Computed values

Within HSE06 on r2SCAN geometries, an O atom (bonded to 1 In, 1 Ga and 1 Zn; to 1 In, 1 Ga and 2 Zn without the defect; 3.16 Å from the defect) at an O vacancy with one H 4.8 Å away (charge -1; as H on metal; the missing O was bonded to 1 In and 2 Zn; the metals nearest to the vacant site are In at 1.4 Å, Zn at 2.0 Å, Zn at 2.5 Å, Zn at 3.1 Å and Zn at 3.3 Å) in amorphous 1:1:2 indium-gallium-zinc oxide (remark: such values missed their lab check; a learned potential made the glass; metals trap two of the electrons, and in HSE06 such forms are almost never as stable as charge +1) is found to have a ¹⁷O C_Q of -5.37 MHz.
An O atom (bonded to 3 Ga; 3.38 Å from the defect) at an O vacancy holding one H (charge +1; as H on metal; the missing O was bonded to 2 Ga and 1 Zn; nearest metals Ga at 1.7 Å, Zn at 1.8 Å, Ga at 3.0 Å, Zn at 3.3 Å and Ga at 3.5 Å) in amorphous Ga-Zn oxide (Ga:Zn = 2:1) was studied in LAK on r2SCAN geometries (remark: such values missed their lab check; a learned potential made the glass), where its ¹⁷O C_Q equals 5.64 MHz.
An O atom (bonded to 4 In; 3.42 Å from the defect) at an O vacancy (charge +2; the missing O was bonded to 4 In; nearest metals In at 1.8 Å, In at 2.4 Å, In at 2.9 Å, In at 3.0 Å and Zn at 3.2 Å) in amorphous In-Zn mixed oxide with a molar In-to-Zn ratio of 5:1 was studied in r²SCAN (remark: such values missed their lab check; a learned potential made the glass), where its ¹⁷O C_Q equals 3.14 MHz and its asymmetry parameter of the nuclear quadrupole interaction equals 0.77.
Within HSE06 on r2SCAN geometries, an O atom (bonded to 4 Zn; 3.35 Å from the defect) at an O vacancy (charge +2; the missing O was bonded to 1 Ga and 2 Zn; nearest metals Ga at 1.8 Å, Zn at 2.1 Å, Zn at 2.5 Å, Zn at 3.2 Å and Zn at 3.6 Å) in amorphous Ga-Zn mixed oxide with a molar Ga-to-Zn ratio of 1:5 (remark: such values missed their lab check; a learned potential made the glass) is found to have a ¹⁷O C_Q of 2.53 MHz.
Within r²SCAN, an O atom (bonded to 4 In; to 3 In without the defect; 2.72 Å from the defect) at an O vacancy (charge +2; the missing O was bonded to 4 In; nearest metals In at 2.3 Å, In at 2.5 Å, In at 2.5 Å, In at 2.7 Å and In at 3.7 Å) in In<sub>2</sub>O<sub>3</sub> in the amorphous phase (remark: such values missed their lab check; a learned potential made the glass) is found to have a ¹⁷O C_Q of -2.31 MHz and an asymmetry parameter of the nuclear quadrupole interaction of 0.50.
An O atom (bonded to 2 In and 1 Ga; 3.99 Å from the defect) at an O vacancy (charge +2; the missing O was bonded to 3 In and 1 Ga; nearest metals In at 2.2 Å, Ga at 2.2 Å, In at 2.3 Å, In at 2.5 Å and In at 3.3 Å) in amorphous In-Ga mixed oxide with a molar In-to-Ga ratio of 3:1 was studied in r²SCAN (remark: such values missed their lab check; a learned potential made the glass; the structure isn't a minimum in HSE06), where its ¹⁷O C_Q equals 3.73 MHz and its asymmetry parameter of the nuclear quadrupole interaction equals 0.68.
Within r2SCAN with semicore states, an O atom (bonded to 3 In and 1 Ga at 1.93 to 2.35 Å) in amorphous In-Ga mixed oxide with a molar In-to-Ga ratio of 1:2 (defect-free quenched configuration #3) (remark: such values missed their lab check; a learned potential made the glass; the sign means little, as η is near 1) is found to have a ¹⁷O C_Q of 1.29 MHz.
Within r2SCAN with semicore states, an O atom (bonded to 1 Ga and 2 Zn at 1.83 to 1.97 Å) (the higher in coupling of 2 such) in amorphous 1:3:6 indium-gallium-zinc oxide (defect-free quenched configuration #8) (remark: such values missed their lab check; a learned potential made the glass) is found to have a ¹⁷O C_Q of 4.24 MHz.
Within LAK on r2SCAN geometries, an O atom (bonded to 2 In and 1 Zn; 3.47 Å from the defect) at an O vacancy with one H 3.6 Å away (charge -1; as H on metal; the missing O was bonded to 2 In and 1 Zn; the metals nearest to the vacant site are In at 1.6 Å, In at 2.1 Å, In at 2.2 Å, Zn at 2.6 Å and Zn at 3.1 Å) in amorphous In-Ga-Zn oxide (In:Ga:Zn = 3:1:1) (remark: such values missed their lab check; a learned potential made the glass; it may ionize in a larger cell; metals trap two of the electrons, and in HSE06 such forms are almost never as stable as charge +1; the sign means little, as η is near 1) is found to have a ¹⁷O C_Q of 3.40 MHz.
An O atom (bonded to 2 In and 1 Zn; 2.93 Å from the defect) at interstitial H (charge -1; as H on metal; nearest metals Zn at 1.6 Å, In at 1.9 Å, Zn at 2.5 Å, Ga at 3.5 Å and Ga at 3.5 Å) in amorphous InGaZnO4 was studied in HSE06 on r2SCAN geometries (remark: such values missed their lab check; a learned potential made the glass; usually not the lowest form at this charge), where its ¹⁷O C_Q equals 5.36 MHz.
Within LAK on r2SCAN geometries, an O atom (bonded to 3 Ga; 2.87 Å from the defect) at an O vacancy holding two H (charge 0; as two H on metals; the missing O was bonded to 3 Ga; nearest metals Ga at 1.7 Å, Ga at 2.1 Å, Ga at 2.9 Å, Ga at 3.2 Å and Ga at 3.5 Å) in Ga<sub>2</sub>O<sub>3</sub> in the amorphous phase (remark: such values missed their lab check; a learned potential made the glass) is found to have a ¹⁷O C_Q of 6.04 MHz.
An O atom (bonded to 3 In and 1 Zn; 3.53 Å from the defect) at an O vacancy (charge +2; the missing O was bonded to 1 In, 1 Ga and 2 Zn; nearest metals Ga at 2.3 Å, Zn at 2.3 Å, Zn at 2.5 Å, In at 2.6 Å and Zn at 3.1 Å) in amorphous 3:2:1 indium-gallium-zinc oxide was studied in r²SCAN (remark: such values missed their lab check; a learned potential made the glass), where its ¹⁷O C_Q equals -3.26 MHz and its asymmetry parameter of the nuclear quadrupole interaction equals 0.17.
Within HSE06 on r2SCAN geometries, an O atom (bonded to 1 In, 1 Ga and 1 Zn; 3.35 Å from the defect) at an O vacancy holding one H (charge +1; as H on metal; the missing O was bonded to 2 In, 1 Ga and 1 Zn; nearest metals Ga at 1.9 Å, In at 2.3 Å, Zn at 2.5 Å, In at 2.7 Å and In at 3.9 Å) in amorphous 4:1:1 indium-gallium-zinc oxide (remark: such values missed their lab check; a learned potential made the glass) is found to have a ¹⁷O C_Q of 6.07 MHz.
An O atom (bonded to 1 Ga and 3 Zn; 3.88 Å from the defect) at interstitial H (charge -1; as a hydroxyl; nearest metals Zn at 2.4 Å, Zn at 2.5 Å, Ga at 2.5 Å, In at 2.8 Å and Ga at 3.0 Å) in amorphous 2:1:3 indium-gallium-zinc oxide was studied in r²SCAN (remark: such values missed their lab check; a learned potential made the glass; metals trap two of the electrons, and in HSE06 such forms are almost never as stable as charge +1; includes a lasting rearrangement of the glass), where its ¹⁷O C_Q equals -1.97 MHz and its asymmetry parameter of the nuclear quadrupole interaction equals 0.29.
Within LAK on r2SCAN geometries, an O atom (bonded to 1 In, 2 Ga and 1 Zn; 3.63 Å from the defect) at an O vacancy (charge 0; the missing O was bonded to 1 In, 1 Ga and 1 Zn; nearest metals In at 2.3 Å, Zn at 2.3 Å, Ga at 2.6 Å, Ga at 2.6 Å and Zn at 3.2 Å) in amorphous 1:4:1 indium-gallium-zinc oxide (remark: such values missed their lab check; a learned potential made the glass; it may ionize in a larger cell; includes a lasting rearrangement of the glass) is found to have a ¹⁷O C_Q of 3.57 MHz.
An O atom (bonded to 1 Ga and 3 Zn at 1.90 to 2.10 Å) in amorphous Ga-Zn mixed oxide with a molar Ga-to-Zn ratio of 1:2 (defect-free quenched configuration #6) was studied in r2SCAN with semicore states (remark: such values missed their lab check; a learned potential made the glass), where its ¹⁷O C_Q equals -2.89 MHz.
An O atom (bonded to 2 In and 1 Ga at 1.81 to 2.12 Å) in amorphous 1:2:1 indium-gallium-zinc oxide (defect-free quenched configuration #5) was studied in LAK on r2SCAN geometries (remark: such values missed their lab check; a learned potential made the glass), where its ¹⁷O C_Q equals 4.15 MHz.
An O atom (bonded to 2 In and 2 Zn; 3.63 Å from the defect) at an O vacancy (charge +2; the missing O was bonded to 1 In and 3 Zn; nearest metals Zn at 1.9 Å, Zn at 2.3 Å, In at 2.3 Å, Zn at 2.6 Å and Zn at 2.9 Å) in amorphous In-Zn oxide (In:Zn = 1:2) was studied in LAK on r2SCAN geometries (remark: such values missed their lab check; a learned potential made the glass; the sign means little, as η is near 1), where its ¹⁷O C_Q equals -0.47 MHz.
Within HSE06 on r2SCAN geometries, an O atom (bonded to 1 In and 2 Ga; 2.51 Å from the defect) at an O vacancy holding one H (charge -1; as H on metal; the missing O was bonded to 1 In and 2 Ga; nearest metals In at 1.8 Å, Ga at 1.8 Å, Ga at 2.4 Å, Zn at 2.8 Å and In at 2.9 Å) in amorphous 2:3:1 indium-gallium-zinc oxide (remark: such values missed their lab check; a learned potential made the glass; metals trap two of the electrons, and in HSE06 such forms are almost never as stable as charge +1) is found to have a ¹⁷O C_Q of 4.70 MHz.
Within HSE06 on r2SCAN geometries, an O atom (bonded to 2 Ga and 2 Zn; 3.00 Å from the defect) at an O vacancy holding one H (charge +1; as H on metal; the missing O was bonded to 2 Ga and 1 Zn; nearest metals Ga at 1.8 Å, Zn at 2.0 Å, Ga at 2.8 Å, Zn at 3.3 Å and Ga at 3.5 Å) in amorphous 1:3:2 indium-gallium-zinc oxide (remark: such values missed their lab check; a learned potential made the glass; includes a lasting rearrangement of the glass) is found to have a ¹⁷O C_Q of 2.86 MHz.
Within LAK on r2SCAN geometries, an O atom (bonded to 3 Ga; to 2 Ga without the defect; 3.30 Å from the defect) at interstitial H (charge -1; as a hydroxyl; nearest metals Ga at 2.3 Å, Ga at 2.5 Å, Ga at 2.6 Å, Ga at 2.7 Å and Ga at 2.9 Å) in amorphous In-Ga oxide (In:Ga = 1:5) (remark: such values missed their lab check; a learned potential made the glass; metals trap two of the electrons, and in HSE06 such forms are almost never as stable as charge +1; includes a lasting rearrangement of the glass) is found to have a ¹⁷O C_Q of 4.27 MHz.
Within LAK on r2SCAN geometries, an O atom (of a hydroxyl; neighbours In at 2.13 Å (which has 6 O), In at 2.16 Å (6 O); H at 0.985 Å; 0.98 Å from the defect) at interstitial H (charge +1; as a hydroxyl; nearest metals In at 2.5 Å, In at 2.6 Å, In at 2.7 Å, In at 2.7 Å and Ga at 3.2 Å) in amorphous In-Ga mixed oxide with a molar In-to-Ga ratio of 2:1 (remark: such values missed their lab check; a learned potential made the glass) is found to have a ¹⁷O C_Q of -5.86 MHz and an asymmetry parameter of the nuclear quadrupole interaction of 0.48.
An O atom (bonded to 2 Ga and 1 Zn; 3.99 Å from the defect) at an O vacancy (charge +2; the missing O was bonded to 3 Ga and 1 Zn; nearest metals Ga at 1.9 Å, Ga at 2.3 Å, Zn at 2.5 Å, Ga at 2.8 Å and Ga at 3.0 Å) in amorphous Ga-Zn mixed oxide with a molar Ga-to-Zn ratio of 5:1 was studied in r²SCAN (remark: such values missed their lab check; a learned potential made the glass; includes a lasting rearrangement of the glass), where its ¹⁷O C_Q equals 6.21 MHz and its asymmetry parameter of the nuclear quadrupole interaction equals 0.60.
An O atom (bonded to 2 In and 1 Ga; 2.66 Å from the defect) at an O vacancy (charge +2; the missing O was bonded to 2 In and 1 Ga; nearest metals Ga at 2.1 Å, In at 2.4 Å, In at 2.4 Å, Zn at 2.9 Å and In at 3.5 Å) in amorphous In-Ga-Zn oxide (In:Ga:Zn = 10:1:1) was studied in LAK on r2SCAN geometries (remark: such values missed their lab check; a learned potential made the glass), where its ¹⁷O C_Q equals 4.38 MHz.
An O atom (neighbours In at 2.12 Å (which has 5 O), In at 2.13 Å (5 O), In at 2.42 Å (5 O), In at 2.49 Å (6 O); 2.44 Å from the defect) at an O vacancy (charge +2; the missing O was bonded to 4 In; nearest metals In at 2.4 Å, In at 2.4 Å, In at 2.7 Å, In at 2.9 Å and Zn at 3.6 Å) in amorphous In-Zn oxide (In:Zn = 2:1) was studied in HSE06 on r2SCAN geometries (remark: such values missed their lab check; a learned potential made the glass), where its ¹⁷O C_Q equals 4.93 MHz and its asymmetry parameter of the nuclear quadrupole interaction equals 0.21.
Within HSE06 on r2SCAN geometries, an O atom (bonded to 2 In and 1 Ga; 3.18 Å from the defect) at an O vacancy with one H 2.5 Å away (charge -1; as H on metal; the missing O was bonded to 3 In and 1 Zn; the metals nearest to the vacant site are In at 1.6 Å, In at 1.8 Å, Zn at 2.7 Å, In at 2.7 Å and In at 3.3 Å) in amorphous 5:1:3 indium-gallium-zinc oxide (remark: such values missed their lab check; a learned potential made the glass; metals trap two of the electrons, and in HSE06 such forms are almost never as stable as charge +1) is found to have a ¹⁷O C_Q of 3.76 MHz.
An O atom (bonded to 1 In and 3 Zn at 1.94 to 2.16 Å) in amorphous In-Zn mixed oxide with a molar In-to-Zn ratio of 1:5 (defect-free quenched configuration #4) was studied in r2SCAN with semicore states (remark: such values missed their lab check; a learned potential made the glass), where its ¹⁷O C_Q equals -2.67 MHz.